Simulation summary

LDA predicts that the (110) AlNiRh2 surface in Fm-3m (10.4 Å slab) has a work function of 5.2 eV.
r2SCAN+SOC gives the (010) PtSrZn surface in Pnma (6.7 Å slab) a work function of 3.2 eV.
HSE06 predicts that a film, in (101) orientation, of Nb2Ta5 (around 10 Å thick, {710} surface in the parent cubic setting, substitutional V on the outermost Ta sites) has a work function of 3.6 eV.
r2SCAN+SOC predicts that the (001) rock-salt yttrium monosulfide surface (13.6 Å slab) (remark: doubtful) has a work function of 2.4 eV.
PBEsol gives the (001) YZn6Zr5 surface in Immm (7.1 Å slab) a work function of 4.2 eV.
HSE06 predicts that the (100) Ga4Sr3 surface in Immm (4.3 Å slab) has a work function of 2.5 eV.
HSE06 gives the (110) surface of Zr2CoNiSb2 in I-42d (6.4 Å film) a work function of 3.9 eV.
HSE06 gives the (001) PdSc surface in Cmcm (8.9 Å slab) a work function of 3.8 eV.